Simulation summary

Crystal  Space group  Case  experiment  Theory  Remark  Result
orthorhombic NbGe2 (niobium digermanide)  Fddd  -  NbGe2 (P6222): formation enthalpy -20.8 kcal/mol, or -0.301 eV/atom (298 K)  AM05  doubtful: it includes the strain energy of another functional's geometry  ΔE_f -0.41 eV/atom
orthorhombic Ba2SnS4  Ama2  -  -  DD-r2SCANH  -  computed bandgap 4.34 eV
trigonal Au2In2Sb  P-3m1  -  -  PBEsol  -  lowest Γ-point phonon frequency excluding acoustic modes (imaginary reported as negative) 50.62 1/cm
monoclinic HfH2SeS  C2/m  -  -  SevenNet-0+D3(BJ) (machine-learned potential)  -  incompressibility 35 GPa
NbRh3Cd2  P4/mmm  -  -  PBEsol  -  modulus of rigidity (Hill average) 60.14 GPa; E_VRH 162.1 GPa; elastic tensor component C11 236.2 GPa; elastic tensor component C12 178.5 GPa; elastic tensor component C13 142.8 GPa; elastic tensor component C33 209.3 GPa
monoclinic Pb4SSe2Te  P2/m  -  -  GFN1-xTB (tight binding)  without LO-TO splitting  ω_max(Γ) 225 1/cm
monoclinic SOI2  P2_1/m  in the unit cell of SOBr2  -  r2SCAN+D3(BJ)  -  average nearest-neighbour interatomic distance 2.009 Å; average distance from the I site to its first coordination shell 2.558 Å
hexagonal CsCaCO3F  P-6m2  -  -  PBEsol  -  modulus of rigidity (Hill average) 20.62 GPa; E_VRH 54.78 GPa; elastic tensor component C11 82.03 GPa; elastic tensor component C12 35.83 GPa; elastic tensor component C13 39.26 GPa
orthorhombic SrYCuSe3  Cmcm  -  -  HSE06  -  unit-cell edge length a 4.094 Å; b-axis length 13.57 Å; length of lattice vector c 10.62 Å; ρ 5.373 g/cm3; average nearest-neighbour interatomic distance 2.643 Å
trigonal MgCa2F6  P-31m  -  -  HSE06  -  computed E_g (direct) 9.049 eV
tetragonal CsCuC2  P4_2/mmc  +1.5% strain along the [110] axis, no transverse cell relaxation  -  r2SCAN  -  ε(0) 6.7
monoclinic ordered InSe0.5S0.5  Cm  -2% axial strain in the [010] direction  -  rev-vdW-DF2  -  total energy per atom referenced to zero strain 1.733 meV per atom; longitudinal stress in uniaxial tension (+) or compression (−) -1.083 GPa
tetragonal FeRh3Al2  P4/mmm  +3% axial strain in the [100] direction  -  PBEsol  -  magnetic moment per atom 0.68 μB per atom
monoclinic Ge4S7O  Cm  -  -  r2SCAN+rVV10  -  hole effective mass m_h* harmonically averaged over directions 0.513 m₀; highest zone-center phonon frequency of the computed cell 476.7 1/cm
Zr6ScGa2N3  C2/m  -  -  r2SCAN  -  ΔE_f -1.10 eV/atom
Zr2AuCu  Pmm2  -  -  r2SCAN  -  DOS within ~0.2 eV of E_F 1.039 states/eV per atom; mean Fermi speed 2.786 10⁵ m/s; Drude plasma energy ħω_p averaged over directions 4.112 eV; ρ_0λ averaged over transport directions 10.55 10⁻¹⁶ Ω m²